gas-phase reaction LaCl3(NH2Me) → LaCl3 + MeNH2
functional: a collision-limit estimate on ωB97M-V//PBE0-D3(BJ)
remark: not checked against measurements
log10 of an upper bound on the high-pressure rate constant in s⁻¹ (200 °C): 3.9
log10 of an upper bound on the high-pressure rate constant in s⁻¹ (300 °C): 6.4
log10 of an upper bound on the high-pressure rate constant in s⁻¹ (400 °C): 8.1

the gas-phase reaction [InF]2 → 2 InF
functional: a collision-limit estimate on ωB97M(2)//PBE0-D3(BJ)
remark: not checked against measurements
log10 of an upper bound on the high-pressure rate constant in s⁻¹ (200 °C): 1.7
log10 of an upper bound on the high-pressure rate constant in s⁻¹ (300 °C): 4.2
log10 of an upper bound on the high-pressure rate constant in s⁻¹ (400 °C): 6.0

gas-phase reaction [InCl2(SMe)]2 → 2 InCl2(SMe)
functional: a collision-limit estimate on PBE0-D3(BJ)
remark: not checked against measurements
log10 of an upper bound on the high-pressure rate constant in s⁻¹ (200 °C): 0.8
log10 of an upper bound on the high-pressure rate constant in s⁻¹ (300 °C): 4.1
log10 of an upper bound on the high-pressure rate constant in s⁻¹ (400 °C): 6.5

gas-phase reaction AsH2(OiPr) → AsH2 + OiPr
functional: a collision-limit estimate on ωB97M-V//PBE0-D3(BJ)
remark: not checked against measurements
log10 of an upper bound on the high-pressure rate constant in s⁻¹ (200 °C): -11.9
log10 of an upper bound on the high-pressure rate constant in s⁻¹ (300 °C): -6.6
log10 of an upper bound on the high-pressure rate constant in s⁻¹ (400 °C): -2.9

gas-phase reaction SiCl2(NMe2)2 → SiCl2(NMe2) + NMe2
functional: a collision-limit estimate on ωB97M(2)//PBE0-D3(BJ)
remark: not checked against measurements
log10 of an upper bound on the high-pressure rate constant in s⁻¹ (200 °C): -25.7
log10 of an upper bound on the high-pressure rate constant in s⁻¹ (300 °C): -17.7
log10 of an upper bound on the high-pressure rate constant in s⁻¹ (400 °C): -12.0

gas-phase reaction GaCl2(NCO) → GaCl2 + NCO
functional: a collision-limit estimate on ωB97M(2)//PBE0-D3(BJ)
remark: not checked against measurements
log10 of an upper bound on the high-pressure rate constant in s⁻¹ (200 °C): -26.6
log10 of an upper bound on the high-pressure rate constant in s⁻¹ (300 °C): -18.8
log10 of an upper bound on the high-pressure rate constant in s⁻¹ (400 °C): -13.2

the gas-phase reaction AsH2(OtBu) → AsH2 + OtBu
functional: a collision-limit estimate on ωB97M(2)//PBE0-D3(BJ)
remark: not checked against measurements
log10 of an upper bound on the high-pressure rate constant in s⁻¹ (200 °C): -12.6
log10 of an upper bound on the high-pressure rate constant in s⁻¹ (300 °C): -7.1
log10 of an upper bound on the high-pressure rate constant in s⁻¹ (400 °C): -3.3

gas-phase reaction Ru(PhEt)(cod) → Ru(PhEt) + cod, PhEt: ethylbenzene, cod: 1,5-cyclooctadiene
functional: a collision-limit estimate on ωB97M(2)//PBE0-D3(BJ)
remark: not checked against measurements; far from the other functionals
log10 of an upper bound on the high-pressure rate constant in s⁻¹ (200 °C): -23.9
log10 of an upper bound on the high-pressure rate constant in s⁻¹ (300 °C): -16.0
log10 of an upper bound on the high-pressure rate constant in s⁻¹ (400 °C): -10.4

gas-phase reaction Cu(acac) → Cu + acac, acac: acetylacetonato
functional: a collision-limit estimate on ωB97M-V//PBE0-D3(BJ)
remark: not checked against measurements
log10 of an upper bound on the high-pressure rate constant in s⁻¹ (200 °C): -19.1
log10 of an upper bound on the high-pressure rate constant in s⁻¹ (300 °C): -12.7
log10 of an upper bound on the high-pressure rate constant in s⁻¹ (400 °C): -8.2

gas-phase reaction [Hf(OEt)4]2 → 2 Hf(OEt)4
functional: a collision-limit estimate on ωB97M(2)//PBE0-D3(BJ)
remark: not checked against measurements
log10 of an upper bound on the high-pressure rate constant in s⁻¹ (200 °C): 5.4
log10 of an upper bound on the high-pressure rate constant in s⁻¹ (300 °C): 8.6
log10 of an upper bound on the high-pressure rate constant in s⁻¹ (400 °C): 10.8

the gas-phase reaction S(OH)2 → S(OH) + OH
functional: a collision-limit estimate on r2SCAN-D4//PBE0-D3(BJ)
remark: not checked against measurements
log10 of an upper bound on the high-pressure rate constant in s⁻¹ (200 °C): -14.9
log10 of an upper bound on the high-pressure rate constant in s⁻¹ (300 °C): -9.2
log10 of an upper bound on the high-pressure rate constant in s⁻¹ (400 °C): -5.2

gas-phase reaction GaMe2(CF3) → GaMe2 + CF3
functional: a collision-limit estimate on ωB97M-V//PBE0-D3(BJ)
remark: not checked against measurements
log10 of an upper bound on the high-pressure rate constant in s⁻¹ (200 °C): -18.0
log10 of an upper bound on the high-pressure rate constant in s⁻¹ (300 °C): -11.7
log10 of an upper bound on the high-pressure rate constant in s⁻¹ (400 °C): -7.3

the gas-phase reaction In(NMe2)2(OH) → In(NMe2)2 + OH
functional: a collision-limit estimate on ωB97M(2)//PBE0-D3(BJ)
remark: not checked against measurements
log10 of an upper bound on the high-pressure rate constant in s⁻¹ (200 °C): -23.0
log10 of an upper bound on the high-pressure rate constant in s⁻¹ (300 °C): -15.9
log10 of an upper bound on the high-pressure rate constant in s⁻¹ (400 °C): -10.9

gas-phase reaction LaCl2(OiPr) → LaCl2 + OiPr
functional: a collision-limit estimate on ωB97M-V//PBE0-D3(BJ)
remark: not checked against measurements
log10 of an upper bound on the high-pressure rate constant in s⁻¹ (200 °C): -37.0
log10 of an upper bound on the high-pressure rate constant in s⁻¹ (300 °C): -27.3
log10 of an upper bound on the high-pressure rate constant in s⁻¹ (400 °C): -20.5

gas-phase reaction GeH2I2 → GeH2I + I
functional: a collision-limit estimate on ωB97M-V//PBE0-D3(BJ)
remark: not checked against measurements
log10 of an upper bound on the high-pressure rate constant in s⁻¹ (200 °C): -10.6
log10 of an upper bound on the high-pressure rate constant in s⁻¹ (300 °C): -5.8
log10 of an upper bound on the high-pressure rate constant in s⁻¹ (400 °C): -2.4

the gas-phase reaction [Zn(SMe)2]2 → 2 Zn(SMe)2
functional: a collision-limit estimate on ωB97M(2)//PBE0-D3(BJ)
remark: not checked against measurements
log10 of an upper bound on the high-pressure rate constant in s⁻¹ (200 °C): 4.2
log10 of an upper bound on the high-pressure rate constant in s⁻¹ (300 °C): 6.9
log10 of an upper bound on the high-pressure rate constant in s⁻¹ (400 °C): 8.7

the gas-phase reaction [Cd(OEt)2]2 → 2 Cd(OEt)2
functional: a collision-limit estimate on ωB97M-V//PBE0-D3(BJ)
remark: not checked against measurements
log10 of an upper bound on the high-pressure rate constant in s⁻¹ (200 °C): 0.6
log10 of an upper bound on the high-pressure rate constant in s⁻¹ (300 °C): 3.8
log10 of an upper bound on the high-pressure rate constant in s⁻¹ (400 °C): 6.1

gas-phase reaction ZrPh(NMe2)3 → Zr(NMe2)3 + Ph
functional: a collision-limit estimate on CCSD(T)//PBE0-D3(BJ)
remark: not checked against measurements
log10 of an upper bound on the high-pressure rate constant in s⁻¹ (200 °C): -20.7
log10 of an upper bound on the high-pressure rate constant in s⁻¹ (300 °C): -13.7
log10 of an upper bound on the high-pressure rate constant in s⁻¹ (400 °C): -8.9

gas-phase reaction AsEt3 → AsEt2 + Et
functional: a collision-limit estimate on PBE0-D3(BJ)
remark: not checked against measurements
log10 of an upper bound on the high-pressure rate constant in s⁻¹ (200 °C): -7.6
log10 of an upper bound on the high-pressure rate constant in s⁻¹ (300 °C): -2.8
log10 of an upper bound on the high-pressure rate constant in s⁻¹ (400 °C): 0.6

gas-phase reaction Ru(PhEt)(dmbd) → Ru(PhEt) + dmbd, PhEt: ethylbenzene, dmbd: 2,3-dimethylbutadiene
functional: a collision-limit estimate on r2SCAN-D4//PBE0-D3(BJ)
remark: not checked against measurements
log10 of an upper bound on the high-pressure rate constant in s⁻¹ (200 °C): -19.4
log10 of an upper bound on the high-pressure rate constant in s⁻¹ (300 °C): -12.4
log10 of an upper bound on the high-pressure rate constant in s⁻¹ (400 °C): -7.5

gas-phase reaction SiCl3(OtBu) → SiCl3 + OtBu
functional: a collision-limit estimate on CCSD(T)//PBE0-D3(BJ)
remark: not checked against measurements
log10 of an upper bound on the high-pressure rate constant in s⁻¹ (200 °C): -35.8
log10 of an upper bound on the high-pressure rate constant in s⁻¹ (300 °C): -26.0
log10 of an upper bound on the high-pressure rate constant in s⁻¹ (400 °C): -19.2

gas-phase reaction IrCl3 → IrCl2 + Cl
functional: a collision-limit estimate on r2SCAN-D4//PBE0-D3(BJ)
remark: not checked against measurements; spin-orbit coupling is treated only roughly
log10 of an upper bound on the high-pressure rate constant in s⁻¹ (200 °C): -14.0
log10 of an upper bound on the high-pressure rate constant in s⁻¹ (300 °C): -8.9
log10 of an upper bound on the high-pressure rate constant in s⁻¹ (400 °C): -5.4

the gas-phase reaction Mg(OtBu)2 → Mg(OtBu) + OtBu
functional: a collision-limit estimate on r2SCAN-D4//PBE0-D3(BJ)
remark: not checked against measurements
log10 of an upper bound on the high-pressure rate constant in s⁻¹ (200 °C): -22.3
log10 of an upper bound on the high-pressure rate constant in s⁻¹ (300 °C): -15.1
log10 of an upper bound on the high-pressure rate constant in s⁻¹ (400 °C): -10.0

gas-phase reaction SnH3(tBu) → SnH3 + tBu
functional: a collision-limit estimate on CCSD(T)//PBE0-D3(BJ)
remark: not checked against measurements
log10 of an upper bound on the high-pressure rate constant in s⁻¹ (200 °C): -8.6
log10 of an upper bound on the high-pressure rate constant in s⁻¹ (300 °C): -3.8
log10 of an upper bound on the high-pressure rate constant in s⁻¹ (400 °C): -0.4

gas-phase reaction ZrFCl3 → ZrFCl2 + Cl
functional: a collision-limit estimate on PBE0-D3(BJ)
remark: not checked against measurements
log10 of an upper bound on the high-pressure rate constant in s⁻¹ (200 °C): -35.5
log10 of an upper bound on the high-pressure rate constant in s⁻¹ (300 °C): -26.3
log10 of an upper bound on the high-pressure rate constant in s⁻¹ (400 °C): -19.9

gas-phase reaction Co(MeCp)(CO)2 → Co(MeCp)(CO) + CO
functional: a collision-limit estimate on ωB97M(2)//PBE0-D3(BJ)
remark: not checked against measurements; far from the other functionals
log10 of an upper bound on the high-pressure rate constant in s⁻¹ (200 °C): -14.9
log10 of an upper bound on the high-pressure rate constant in s⁻¹ (300 °C): -9.0
log10 of an upper bound on the high-pressure rate constant in s⁻¹ (400 °C): -4.9

gas-phase reaction BiMe3 → BiMe2 + Me
functional: a collision-limit estimate on r2SCAN-D4//PBE0-D3(BJ)
remark: not checked against measurements
log10 of an upper bound on the high-pressure rate constant in s⁻¹ (200 °C): -3.2
log10 of an upper bound on the high-pressure rate constant in s⁻¹ (300 °C): 0.5
log10 of an upper bound on the high-pressure rate constant in s⁻¹ (400 °C): 3.1

the gas-phase reaction ZnCl(NEtMe) → Zn(NEtMe) + Cl
functional: a collision-limit estimate on PBE0-D3(BJ)
remark: not checked against measurements
log10 of an upper bound on the high-pressure rate constant in s⁻¹ (200 °C): -31.9
log10 of an upper bound on the high-pressure rate constant in s⁻¹ (300 °C): -23.3
log10 of an upper bound on the high-pressure rate constant in s⁻¹ (400 °C): -17.3

gas-phase reaction PdMe2(tmeda) → PdMe2 + tmeda, tmeda: tetramethylethylenediamine
functional: a collision-limit estimate on CCSD(T)//PBE0-D3(BJ)
remark: not checked against measurements
log10 of an upper bound on the high-pressure rate constant in s⁻¹ (200 °C): -1.1
log10 of an upper bound on the high-pressure rate constant in s⁻¹ (300 °C): 2.6
log10 of an upper bound on the high-pressure rate constant in s⁻¹ (400 °C): 5.1

gas-phase reaction SnMeF3 → SnF3 + Me
functional: a collision-limit estimate on ωB97M-V//PBE0-D3(BJ)
remark: not checked against measurements
log10 of an upper bound on the high-pressure rate constant in s⁻¹ (200 °C): -15.0
log10 of an upper bound on the high-pressure rate constant in s⁻¹ (300 °C): -9.2
log10 of an upper bound on the high-pressure rate constant in s⁻¹ (400 °C): -5.1

the gas-phase reaction Sc(triaz)3 → Sc(triaz)2 + triaz, triaz: 1,3-diisopropyltriazenido
functional: a collision-limit estimate on ωB97M-V//PBE0-D3(BJ)
remark: not checked against measurements; the functionals disagree widely
log10 of an upper bound on the high-pressure rate constant in s⁻¹ (200 °C): -28.1
log10 of an upper bound on the high-pressure rate constant in s⁻¹ (300 °C): -18.9
log10 of an upper bound on the high-pressure rate constant in s⁻¹ (400 °C): -12.4

gas-phase reaction As(CF3)Cl2 → AsCl2 + CF3
functional: a collision-limit estimate on PBE0-D3(BJ)
remark: not checked against measurements
log10 of an upper bound on the high-pressure rate constant in s⁻¹ (200 °C): -5.2
log10 of an upper bound on the high-pressure rate constant in s⁻¹ (300 °C): -1.0
log10 of an upper bound on the high-pressure rate constant in s⁻¹ (400 °C): 2.0